## Pb6 S5 Se1 in C2/m, +1.5% biaxial strain in the (010) plane, other dimensions held
PET-OMat-S (machine-learned potential) results
ΔE vs. the undeformed cell: 4.338 meV atom⁻¹
direction-averaged in-plane stress σip (positive for tension): 1.636 GPa

## Fe6PdNi in P4/mmm, -3% biaxial strain in the (001) plane
PET-OMat-S (machine-learned potential) results
ΔE vs. the undeformed cell: 2.365 meV atom⁻¹
direction-averaged in-plane stress σip (positive for tension): -0.761 GPa

## SiO2 in C2, -2% uniaxial strain along [010]
optB88-vdW results
ΔE vs. the undeformed cell: 1.355 meV atom⁻¹
tension-positive uniaxial stress: -1.252 GPa

## ordered Hf0.25Ti0.25Zr0.5O2 in P-42m, -3% uniaxial strain along [001], other dimensions held
LDA results
ΔE vs. the undeformed cell: 13.87 meV atom⁻¹
tension-positive uniaxial stress: -14.53 GPa

## GeSe2 in Fdd2, +2.25% biaxial strain in the (001) plane
SevenNet-0 (machine-learned potential) results
remark: doubtful: it relaxed to a cell whose proportions differ from the given one's by over 8%
ΔE vs. the undeformed cell: 1.611 meV atom⁻¹
direction-averaged in-plane stress σip (positive for tension): 0.316 GPa

## Pb3 S1 Sn1 Te3 in P4/mmm, -0.5% biaxial strain in the (001) plane
LDA results
ΔE vs. the undeformed cell: 0.700 meV atom⁻¹
direction-averaged in-plane stress σip (positive for tension): -0.770 GPa

## ordered In0.5Ga0.5P0.5Sb0.5 in R3m, +1.5% biaxial strain in the (0001) plane
PBEsol results
ΔE vs. the undeformed cell: 4.546 meV atom⁻¹
direction-averaged in-plane stress σip (positive for tension): 1.829 GPa

## Ba2ZnSb2 in Ibam, -1% biaxial strain in the (001) plane
PBE results
ΔE vs. the undeformed cell: 1.970 meV atom⁻¹
direction-averaged in-plane stress σip (positive for tension): -0.899 GPa

## B4 Co1 Fe2 Ni1 in Pm, +3.6% shear strain between [001] and [010]
MACE-MPA-0 (machine-learned potential) results
ΔE vs. the undeformed cell: 5.859 meV atom⁻¹
shear component of the stress tensor: 6.663 GPa

## ψ-Au3In2, +1% biaxial strain in the (0001) plane
MACE-MPA-0 (machine-learned potential) results
ΔE vs. the undeformed cell: 1.382 meV atom⁻¹
direction-averaged in-plane stress σip (positive for tension): 1.006 GPa

## ordered Sn0.5Si0.5O2 in Cmmm, +1% biaxial strain in the (001) plane
PBEsol results
ΔE vs. the undeformed cell: 2.259 meV atom⁻¹
direction-averaged in-plane stress σip (positive for tension): 3.964 GPa

## 2H delafossite copper indium oxide, +1.6% biaxial strain in the (11-20) plane
PBEsol results
ΔE vs. the undeformed cell: 5.613 meV atom⁻¹
direction-averaged in-plane stress σip (positive for tension): 4.180 GPa